crystal & case & method & result \\
\hline
layered hexagonal (held flat) GaN with Li on 4.17% of the cation sites and Si on 8.33% of the cation sites & stress-free, one quasi-random Ga42Si4Li2N48 cell & r2SCAN+rVV10 & mean Bader charge of Ga 1.71 e; mean Bader charge of Si 3.13 e; mean Bader charge of Li 0.88 e; mean Bader charge of N -1.79 e \\
h-BN-like GaN with 33.3% Gd substitution on the cation sublattice, layers constrained to be planar & in-plane lattice fixed to that of wurtzite (0001) at -3% biaxial strain, one Ga$_{32}$Gd$_{16}$N$_{48}$ special quasirandom structure & r2SCAN+rVV10 & mean Bader charge of Ga 1.56 e; mean Bader charge of Gd 1.92 e; mean Bader charge of N -1.68 e \\